Simulation summary

oxygen-vacancy–sulfur complex near the interface of an amorphous HfO2 film on amorphous SiO2 (1.2 angstroms inside the HfO2 (amorphous) from interface 1) was studied in HISS (remark: one site in one model; the defect moves or rebonds away from this site; includes a wider rearrangement of the stack; an unsure charge correction; not checked against measurements), where its Eb(S) at constant q = +1 (vs. free S atom, Eb > 0 means bound) equals 3.74 eV.
Within HISS, oxygen-vacancy–sulfur complex near the interface of an amorphous Al2O3 film on amorphous In3GaZn2O8 (0.4 angstroms inside the Al2O3 (amorphous) from interface 1) (remark: one site in one model; a lower structure may be missing; the passivant doesn't stay bonded at the defect; its depth differs with its charge; not checked against measurements) is found to have a binding energy of S relative to a free S atom (positive if bound), Fermi level at the VBM of amorphous In3GaZn2O8 of 8.65 eV and a binding energy Eb referenced to an isolated S atom, positive for a bound state, for the Fermi level at the middle of the amorphous In3GaZn2O8 band gap of 2.27 eV.
oxygen-vacancy–sulfur complex near the interface of an amorphous HfO2 film on amorphous InGaZnO4 (0.0 angstroms inside the HfO2 (amorphous) from interface 1) was studied in DFT (r2SCAN) (remark: one site in one model; includes a wider rearrangement of the stack; not checked against measurements), where its Eb(S) at constant q = +1 (vs. free S atom, Eb > 0 means bound) equals 4.49 eV and its Eb(S) at constant q = 0 (vs. free S atom, Eb > 0 means bound) equals 4.49 eV.
Within HISS, the S-decorated V_N near the interface between Si3N4 and the polar GaN surfaces (1.4 Å inside GaN from interface 1, Si3N4/GaN on the (0001) Ga face) (remark: one site in one model; not checked against measurements) is found to have an Eb(S) at constant q = +1 (vs. free S atom, Eb > 0 means bound) of 4.94 eV, an energy released on binding a free S atom when EF lies at the top of the GaN valence band of 3.21 eV and a sulfur binding energy referenced to the isolated atom (Fermi energy at the center of the GaN bandgap, positive if favorable) of 4.94 eV.
an O vacancy with added S near the interface of amorphous ZrO2 on amorphous Al2O3 (0.1 Å into the amorphous Al2O3 from interface 1) was studied in DFT (r2SCAN) (remark: one site in one model; includes a wider rearrangement of the stack; a lower structure may be missing; the passivant doesn't stay bonded at the defect; an unsure charge correction; not checked against measurements), where its binding energy of S relative to a free S atom (positive if bound), Fermi level at the VBM of amorphous ZrO2 equals 6.19 eV.
oxygen-vacancy–sulfur complex near the interface of an amorphous SiO2 film on amorphous InGaZnO4 (0.7 angstroms inside the InGaZnO4 (amorphous) from interface 2) was studied in DFT (r2SCAN) (remark: one site in one model; a lower structure may be missing; not checked against measurements), where its Eb(S) at constant q = +2 (vs. free S atom, Eb > 0 means bound) equals 2.16 eV, its binding energy of S relative to a free S atom (positive if bound), Fermi level at the VBM of amorphous InGaZnO4 equals 2.16 eV, its binding energy Eb referenced to an isolated S atom, positive for a bound state, for the Fermi level at the middle of the amorphous InGaZnO4 band gap equals 2.16 eV and its binding energy of S relative to a free S atom (positive if bound), Fermi level at the CBM of amorphous InGaZnO4 equals 3.27 eV.